When a Ga atom (bonded to 4 N at 1.92 to 2.10 Å; 4.6 Å from the defect's centre; 1.5 Å into the GaN from the interface at the Ga face (0001) of GaN) at a Ga vacancy (charge -3; 6.1 Å into the GaN from the interface at the Ga face (0001) of GaN) in a stack of Al2O3/GaN(0001) interface is calculated with HSE06 (remark: one small model of the interface; the glass has partly ordered), the intrinsic-atomic-orbital (IAO) charge of Ga (ground state) is 0.91 e.